## (001)-oriented polar orthorhombic HfO₂ (space group Pca2_1) between short-circuited oxygen-terminated RuO₂(100) electrodes, 8 cation planes thick, rutile RuO2 strained to fit the film, abrupt single-domain model, polarization counted from cubic fluorite
TASK on r2SCAN+rVV10 geometries results
remark: not checked against measurements; an electrode reconstructed; sensitive to spin
normal component of the electric field within the film (negative if directed against the polarisation): -10.6 MV/cm

## a shorted capacitor of polar (Pca21) ZrO2 (111) between Ir(111) electrodes, 6 cation planes thick, fcc Ir strained to fit the film, abrupt single-domain model, polarization counted from cubic fluorite
TASK on r2SCAN+rVV10 geometries results
remark: not checked against measurements
normal component of the electric field within the film (negative if directed against the polarisation): 1.4 MV/cm

## orthorhombic (Pca2_1) Hf₀.₅Zr₀.₅O₂(001) ferroelectric capacitor with Cu(111) electrodes at zero bias, 8 cation planes thick, ordered alloy, fcc Cu strained to fit the film, abrupt single-domain model, polarization counted from cubic fluorite
PBEsol on r2SCAN+rVV10 geometries results
remark: not checked against measurements
normal component of the electric field within the film (negative if directed against the polarisation): 2.4 MV/cm

## shorted ZrO₂-based FeCAP (Pca21 phase, (111) orientation) with VN(111) electrodes terminated by vanadium, 6 cation planes thick, rock-salt VN strained to fit the film, abrupt single-domain model, polarization counted from cubic fluorite
PBEsol on r2SCAN+rVV10 geometries results
remark: not checked against measurements; the electrode is strained by up to 6.5%; an electrode reconstructed; the film became distorted at an interface
normal component of the electric field within the film (negative if directed against the polarisation): 1.8 MV/cm

## short-circuited NbN(111)/wz-Zn₀.₆₇Mg₀.₃₃O(0001)/NbN(111) heterostructure with each electrode terminated by its N plane, 8 cation planes thick, ordered alloy with zigzag chains of the rarer cation, rock-salt NbN strained to fit the film, abrupt single-domain model
PBEsol on r2SCAN+rVV10 geometries results
remark: not checked against measurements; an electrode reconstructed; a band edge is near the Fermi level in r2SCAN+rVV10, so carriers may spill into the film
normal component of the electric field within the film (negative if directed against the polarisation): 0.9 MV/cm

## short-circuited TaN(111)/wz-Al₀.₇₅Sc₀.₂₅N(0001)/TaN(111) heterostructure with each electrode terminated by its Ta plane, 8 cation planes thick, ordered alloy with zigzag chains of the rarer cation, rock-salt TaN strained to fit the film, abrupt single-domain model
RPBE on r2SCAN+rVV10 geometries results
remark: not checked against measurements; an electrode reconstructed
normal component of the electric field within the film (negative if directed against the polarisation): 1.3 MV/cm

## a shorted capacitor of wurtzite Al0.67Sc0.33N (0001) between Nb-ended NbN(111) electrodes, 8 cation planes thick, ordered alloy with zigzag chains of the rarer cation, rock-salt NbN strained to fit the film, abrupt single-domain model
RPBE on r2SCAN+rVV10 geometries results
remark: not checked against measurements; the electrode is strained by up to 5.0%; a band edge may be pinned at the Fermi level
normal component of the electric field within the film (negative if directed against the polarisation): -3.4 MV/cm

## a shorted capacitor of tetragonal (P4mm) PbTiO3 (001) between SrO-ended SrRuO3(001) electrodes, 17 cation planes thick, ending in TiO2, cubic perovskite SrRuO3 strained to fit the film, abrupt single-domain model, with Hf in place of all the outermost cations at its top interface, polarized away from the top interface
LDA on r2SCAN+rVV10 geometries results
remark: not checked against measurements; sensitive to spin; carriers spilled into the film in r2SCAN+rVV10, so barriers and fields reflect a pinned band edge, not the interface
normal component of the electric field within the film (negative if directed against the polarisation): -3.3 MV/cm

## P4mm KNbO₃(001) slab between two SrO-terminated SrIrO₃(001) electrodes held at the same potential, 17 cation planes thick, ending in NbO2, cubic perovskite SrIrO3 strained to fit the film, abrupt single-domain model
TASK on r2SCAN+rVV10 geometries results
remark: not checked against measurements; sensitive to the k-mesh; carriers spilled into the film in r2SCAN+rVV10, so barriers and fields reflect a pinned band edge, not the interface
normal component of the electric field within the film (negative if directed against the polarisation): -2.3 MV/cm

## (100)-oriented t-Hf₀.₅Zr₀.₅O₂ (P42/nmc) between two tungsten (110) electrodes shorted together, 8 cation planes thick, ordered alloy, clamped to the polar phase's lattice, pseudocubic indices, fourfold axis in the plane along the polar phase's long axis, bcc W strained to fit the film, abrupt single-domain model
r2SCAN+rVV10 results
remark: not checked against measurements
magnitude of the film's internal electric field along the surface normal: 0.1 MV/cm

## shorted capacitor of wurtzite Al0.67Sc0.33N (0001) on Pt(111) and under Ti-ended TiN(111), 8 cation planes thick, ordered alloy with zigzag chains of the rarer cation, fcc Pt and rock-salt TiN strained to fit the film, abrupt single-domain model, polarized toward the top interface
r2SCAN+rVV10 results
remark: not checked against measurements; the top electrode is strained by up to 5.6%
normal component of the electric field within the film (negative if directed against the polarisation): -0.8 MV/cm

## (0001)-oriented wurtzite-type Al₀.₈₆Sc₀.₁₄N between Ru(0001) electrodes at zero bias, 8 cation planes thick, ordered alloy with zigzag chains of the rarer cation, hcp Ru strained to fit the film, abrupt single-domain model
r2SCAN+rVV10 results
remark: not checked against measurements
normal component of the electric field within the film (negative if directed against the polarisation): 1.9 MV/cm

## Pt(111)/w-Al₀.₆₇Sc₀.₃₃N(0001)/Pt(111) capacitor in short circuit, 6 cation planes thick, ordered alloy with zigzag chains of the rarer cation, fcc Pt strained to fit the film, abrupt single-domain model
TASK on r2SCAN+rVV10 geometries results
remark: not checked against measurements; the film is so thin that its interfaces distort its middle
normal component of the electric field within the film (negative if directed against the polarisation): 1.8 MV/cm

## a shorted capacitor of wurtzite Al0.67Sc0.33N (0001) between Ta(110) electrodes, 8 cation planes thick, ordered alloy with zigzag chains of the rarer cation, bcc Ta strained to fit the film, single domain
r2SCAN+rVV10 results
remark: not checked against measurements; the electrode is strained by up to 5.2%; an interface reacted
normal component of the electric field within the film (negative if directed against the polarisation): 0.6 MV/cm

## (001)-oriented polar orthorhombic Hf₀.₅Zr₀.₅O₂ (space group Pca2_1) between short-circuited tantalum-terminated TaN(111) electrodes, 6 cation planes thick, ordered alloy, rock-salt TaN strained to fit the film, abrupt single-domain model, polarization counted from cubic fluorite
r2SCAN+rVV10 results
remark: not checked against measurements; the film is so thin that its interfaces distort its middle; an electrode reconstructed
normal component of the electric field within the film (negative if directed against the polarisation): 4.7 MV/cm

## P4mm BaTiO₃(001) slab between two RuO₂-terminated SrRuO₃(001) electrodes held at the same potential, 17 cation planes thick, ending in BaO, cubic perovskite SrRuO3 strained to fit the film, abrupt single-domain model, with Ca in place of all the outermost cations at its top interface, polarized toward the top interface
TASK on r2SCAN+rVV10 geometries results
remark: not checked against measurements; sensitive to spin
normal component of the electric field within the film (negative if directed against the polarisation): -2.6 MV/cm